{"compound": "A15 Cr₃Ge", "method": "PBEsol", "ω_log [meV]": 29.6, "intrinsic London penetration depth [nm]": 50, "clean-limit coherence length [nm]": 567, "λ × mean-squared phonon energy [meV²]": 399}